HfTaNbC3 (Imm2) (-1% uniaxial strain along [100]) was studied in PBEsol, where its lowest ω_opt(Γ) (< 0 if imaginary) equals 142.7 cm^-1.

hexagonal SnInZn6 (P-6m2, hexagonal) was studied in PBEsol, where its lowest ω_opt(Γ) (< 0 if imaginary) equals 23.04 cm^-1.

Within MACE-MPA-0 (machine-learned potential), tetragonal Ga2ZrMg (P4/mmm, tetragonal) is found to have a lowest ω_opt(Γ) (< 0 if imaginary) of 110.5 cm^-1.

Within Stillinger-Weber (force field), CdHgZn2S4 (Cm) (at 2 GPa) is found to have a lowest ω_opt(Γ) (< 0 if imaginary) of 71.50 cm^-1.

Within HSE06, rhombohedral CoNiO2 (R-3m, rhombohedral) (+1.2% biaxial strain in the (0001) plane) is found to have a lowest ω_opt(Γ) (< 0 if imaginary) of 202.6 cm^-1.

tetragonal Mo3TaW2 (P4mm, tetragonal) was studied in PET-OMat-S (machine-learned potential), where its lowest ω_opt(Γ) (< 0 if imaginary) equals 85.17 cm^-1.

Within PBEsol, orthorhombic Ga4S4TeSe (Imm2, orthorhombic) (on the lattice of Al4S4TeSe) is found to have a lowest ω_opt(Γ) (< 0 if imaginary) of 50.48 cm^-1, a one-third of the trace of the high-frequency dielectric tensor of 6.271 and a long-wavelength index of refraction (isotropic average) of 2.504.

tetragonal AgBaSeF (P4/nmm, tetragonal) (+3% uniaxial strain along [100], other dimensions held) was studied in PET-OMAD-S+D3(BJ) (machine-learned potential), where its lowest ω_opt(Γ) (< 0 if imaginary) equals 52.91 cm^-1.

Ta8In (I4/mmm) was studied in r²SCAN, where its lowest ω_opt(Γ) (< 0 if imaginary) equals 69.79 cm^-1.

tetragonal InGaAsBi (P-4m2, tetragonal) (on the lattice of InGaAsSb) was studied in PET-OMat-S (machine-learned potential), where its lowest ω_opt(Γ) (< 0 if imaginary) equals 28.87 cm^-1.

Ca2ZnNSb (P4/mmm) was studied in PET-MAD-S 1.6 (machine-learned potential), where its lowest ω_opt(Γ) (< 0 if imaginary) equals 66.73 cm^-1.

trigonal Ga3InTe2S2 (P3m1, trigonal) (at 6 GPa) was studied in vdW-DF3-opt1, where its lowest ω_opt(Γ) (< 0 if imaginary) equals 34.02 cm^-1.

Within HSE06, CdSnTeO6 (P312) (on the lattice of CdGeTeO6) is found to have a lowest ω_opt(Γ) (< 0 if imaginary) of 106.4 cm^-1.

Within PBEsol, monoclinic Ba4SbICl4 (Cm, monoclinic) (+1% uniaxial strain along [010]) is found to have a lowest ω_opt(Γ) (< 0 if imaginary) of 38.20 cm^-1, a one-third of the trace of the high-frequency dielectric tensor of 4.349 and a long-wavelength index of refraction (isotropic average) of 2.085.

tetragonal GaAgO2 (I-42d, tetragonal) was studied in PBEsol, where its lowest ω_opt(Γ) (< 0 if imaginary) equals 33.58 cm^-1.

Within LDA, KNaTeBr6 (P312) is found to have a lowest ω_opt(Γ) (< 0 if imaginary) of -29.76 cm^-1.

Within PBEsol, scheelite LuNbO4 (I41/a) is found to have a lowest ω_opt(Γ) (< 0 if imaginary) of 99.81 cm^-1, a one-third of the trace of the high-frequency dielectric tensor of 5.043, a long-wavelength index of refraction (isotropic average) of 2.246 and a birefringence Δn (n_e − n_o) of -0.079.

tetragonal Mn2LaGeSi (I4mm, tetragonal) was studied in PBEsol, where its lowest ω_opt(Γ) (< 0 if imaginary) equals 140.0 cm^-1.

Within r²SCAN, cubic InMg2Sr (F-43m, cubic) is found to have a lowest ω_opt(Γ) (< 0 if imaginary) of 108.9 cm^-1.

2H-Si (-2% biaxial strain in the (11-20) plane) was studied in spline MEAM (force field), where its lowest ω_opt(Γ) (< 0 if imaginary) equals 100.1 cm^-1.

Within rVV10, orthorhombic Nb2O5 (Pmmn, orthorhombic) is found to have a lowest ω_opt(Γ) (< 0 if imaginary) of 37.40 cm^-1.

Within r²SCAN, monoclinic VZn4PN6 (Cm, monoclinic) is found to have a lowest ω_opt(Γ) (< 0 if imaginary) of 122.3 cm^-1.

hexagonal BeNaP (P-6m2, hexagonal) was studied in PBEsol, where its lowest ω_opt(Γ) (< 0 if imaginary) equals 148.6 cm^-1, its one-third of the trace of the high-frequency dielectric tensor equals 7.121 and its long-wavelength index of refraction (isotropic average) equals 2.668.

Within PBEsol, hexagonal Nb4Se3S (P-6m2, hexagonal) (at 5 GPa) is found to have a lowest ω_opt(Γ) (< 0 if imaginary) of 91.52 cm^-1.